Q: What does r2SCAN+D4 give for Ir₂Si₃Te₃ (R3̄)?
A: The ρ is 8.23 g/cm3 and the ΔE vs. competing phases is 8 meV/atom.